First-principles data

Q: What does PBE give for the Hg_Ga defect (12-fold site) in Ga₅AlIn₂ [Fmmm] (20% Hg)?
A: The density of states within about 0.4 eV of the Fermi level is 0.403 states/eV per atom.

Task: estimate the PBEsol result for the (0001) alpha-quartz germanium(IV) oxide surface (5.7 Å film).
Answer: ionization potential 8.16 eV

Task: estimate the PBEsol result for the (11-20) NiAs-type nickel bismuthide surface (4.1 Å film).
Answer: surface energy 0.71 J/m²

Task: estimate the PBEsol+D3 result for a 2D form of Cd₂PCl [P3m1] (1 layer) (remark: doubtful).
Answer: electron affinity 4.17 eV

Q: What does PBE give for the (0001) Ga₂Li₃ surface [R-3m] (4.6 Å film)?
A: The density of states within about 0.2 eV of the Fermi level is 0.549 states/eV per atom.

Experimentally, GaTe (C2/m) has an ionisation energy of 4.95 eV.
Task: estimate the PBEsol+D3(BJ) result for a 2D form of h-gallium monotelluride (2 layers).
Answer: ionization potential 4.67 eV

Q: What does LDA (VWN) give for the (111) SnLa₃ surface [Pm-3m] (5.8 Å film)?
A: The density of states within about 0.2 eV of the Fermi level is 1.142 states/eV per atom.

In experiments on Co (Fm-3m), the mean surface energy is 2.282 J/m² (high temperature, near melting point).
Task: estimate the EAM (force field) result for the (110) cobalt metal surface [Fm-3m] (4.9 Å film).
Answer: surface energy 2.98 J/m²

Task: estimate the PBE result for a 2D form of GaInAl₂Se₄ (remark: doubtful).
Answer: electron affinity 3.89 eV

Q: What does r2SCAN give for a film with its surfaces parallel to the (110) planes of RuSc (about 9 Å thick, with Ti for the outermost Sc)?
A: The density of states within about 0.2 eV of the Fermi level is 0.769 states/eV per atom.

Task: estimate the PET-OMAD-S (machine-learned potential) result for the (11-20) SnCdPt₂ surface [P-6m2] (4.1 Å film).
Answer: surface energy 1.10 J/m²

Task: estimate the r2SCAN result for the (11-20) AlSc₃N₄ surface [R-3m] (7.8 Å film).
Answer: electron affinity 2.88 eV

In the lab, TiBr3 (R-3) shows a formation enthalpy of -551.9 kJ/mol (trigonal, 298 K).
Q: What does MACE-MPA-0 (machine-learned potential) give for α-titanium(III) bromide (remark: doubtful: it includes the strain energy of another functional's geometry)?
A: The formation energy is -1.39 eV per atom.

Task: estimate the PBEsol result for LaBiScAlO6 [I-4].
Answer: formation energy -2.90 eV per atom

Q: What does r2SCAN give for Pb₂SO [Pmc2₁] (remark: doubtful: it includes the strain energy of another functional's geometry)?
A: The formation energy is -0.79 eV per atom.

Q: What does r2SCAN give for the (010) MoWNb₂ surface [Cmmm] (6.8 Å film)?
A: The density of states within about 0.2 eV of the Fermi level is 0.997 states/eV per atom.